ordered Sn₀.₂Ge₀.₈Te (No. 8) | DFT-PBEsol | volume: 27.1 Å³ per atom
pyrite-type MgO₂ | DFT-PBE | energy per atom referenced to the R3̄m structure: -66.29 meV per atom